Q: What does r2SCAN+rVV10 give for hexagonal NiAs(10-10)/cubic InP(110) (remark: this method failed a lab check: work of separation)?
A: The ideal work of separation (W_sep) is 0.97 J m⁻².

Task: estimate the r2SCAN with HSE06 band edges result for Yb on InGaAs2(110) (remark: this method failed a lab check: a barrier's change between two contacts on one III–V crystal; this method failed a lab check: a barrier's change between two nitrides or other such compounds on Si or Ge).
Answer: n-type Schottky barrier 0.03 eV and p-type Schottky barrier 0.49 eV

Task: estimate the r2SCAN+rVV10 with HSE06 band edges result for TaN(10-11) (P-6m2) on top of β-BaCu4S3(010) (remark: this method failed a lab check: a barrier's change between two metals on one substrate).
Answer: n-type Schottky barrier 0.16 eV and p-type Schottky barrier 0.70 eV

Task: estimate the r2SCAN+rVV10 result for cubic BaNbO3(100)/tetragonal Ti4O5(001).
Answer: ideal work of separation (W_sep) 3.21 J m⁻², minimum distance across the interface d_min 1.97 Å and work function of BaNbO3 minus that of Ti4O5 0.46 eV

Task: estimate the HSE06+SOC result for the Sn0.03125Si0.96875/Ge heterojunction on a (001) Si substrate.
Answer: CBM of Ge relative to Sn0.03125Si0.96875 0.405 eV, VBM of Sn0.03125Si0.96875 relative to Ge -0.921 eV, theoretical Eg(Si0.96875Sn0.03125) 0.971 eV and theoretical Eg(Ge) 0.455 eV

Task: estimate the r2SCAN+rVV10 with HSE06 band edges result for tetragonal CdSnP2(100) grown on tetragonal InGaAs2(001) [zincblende (100)], fit 3 (remark: not checked against measurements).
Answer: VBM of CdSnP2 relative to InGaAs2 -0.42 eV and CBM of CdSnP2 relative to InGaAs2 0.22 eV

Q: What does r2SCAN+rVV10 give for hexagonal AlN(11-20)/bcc Nb(100) (remark: this method missed its lab check)?
A: The out-of-plane high-frequency dielectric constant of the film is 4.20.

Task: estimate the r2SCAN with HSE06 band edges result for crystalline W3Nb on amorphous Al2O3 with 7 O/nm² between them (remark: a learned potential made the glass; doubtful).
Answer: p-type Schottky barrier 3.577 eV